Simulation summary

crystal  case  theory  remark  result
V_O–N complex near the a-HfO2/a-InGaZn4O7 interface  within non-crystalline HfO2, 0.2 Å from interface no. 1  r²SCAN  one site in one model; the defect moves or rebonds away from this site; a lower structure may be missing; includes a wider rearrangement of the stack; not checked against measurements  binding energy (positive if bound) relative to a free N atom (charge +2 before and after) 2.22 eV; binding energy (positive if bound) relative to a free N atom (Fermi level at the CBM of amorphous InGaZn4O7) 2.22 eV
As vacancy–N complex in the interface region of Al2O3 on the As-terminated (001) surface of GaAs  in the GaAs, 0.7 Å away from interface 1 with Al2O3, top (001) face, arsenic termination  HSE  one site in one model; the defect moves or rebonds away from this site; includes a wider rearrangement of the stack; not checked against measurements  binding energy (positive if bound) relative to a free N atom (charge +1 before and after) 6.69 eV; binding energy (positive if bound) relative to a free N atom (charge 0 before and after) 6.78 eV; binding energy (positive if bound) relative to a free N atom (Fermi level at the VBM of GaAs) 6.78 eV